crystal & case & theory & remark & centroid of the third-lowest spin-majority V d resonance in the CB relative to E$_{VBM}$ [eV] & bottom of the third-lowest majority-spin V d level in the conduction band (above the valence band edge) [eV] & top of the third-lowest majority-spin V d level in the conduction band (above the valence band edge) [eV] & fractional occupation of the third-lowest majority-channel V d state in the conduction band [%] & share on V of the third-lowest majority-spin V d level in the conduction band [%] \\
\hline
vanadium-doped SnO$_{2}$ (space group P42/mnm) with 4.17% of the tin substituted (1.1×10²¹ dopant atoms/cm³) & periodic array of neutral dopants, at the undoped r2SCAN lattice, no spin-orbit coupling & HSE06 on r²SCAN geometries & not checked against measurements & 5.98 & 5.73 & 6.07 & 0.0 & 49 \\